At the transition-state theory on ωB97M-V//r²SCAN+rVV10 level, the reaction O-H* + Ru(dmbd)(CO)3 → O-Ru(CO)3(dmbd·H)* (Ru(dmbd)(CO)3 = tricarbonyl(2,3-dimethylbutadiene)ruthenium) on hydroxyl-covered (-111) face of monoclinic-phase HfO2 with 2.3 singly coordinated and 2.3 bridging OH species per nm² (cell footprint 1.31 nm², gas pressure set to 10 Pa) (remark: r2SCAN+rVV10 missed its lab check on sticking probabilities; a lower path may exist; with estimated vibrations) shows a log10(k/s⁻¹) from the adsorbed state at 250 °C of -5.4.
According to transition-state theory on optB88-vdW//r²SCAN+rVV10, the reaction Ru(PhEt)(Et-chd) → Ru(PhEt)* + Et-chd* (Ru(PhEt)(Et-chd) = (1-ethyl-1,4-cyclohexadiene)(ethylbenzene)ruthenium) at a full inhibitor layer of trimethoxy(propyl)silane (bound by Si(nPr)(OMe)3 → SiC5H13O2* + CH3O*; 1.7 per nm²), less one molecule per cell, on bare TiN(100) surface (cell footprint 1.78 nm², gas pressure set to 10 Pa) (remark: not checked against measurements; from a constrained structure, not a true saddle; the top may be a constrained point on the way into the layer; with estimated vibrations) has a log10(k/s⁻¹) from the adsorbed state at 250 °C of 3.0, a log10 of the reverse rate constant in s⁻¹ at 250 °C of -7.2 and a log10 of the fraction of impinging molecules that react at 250 °C of -4.3.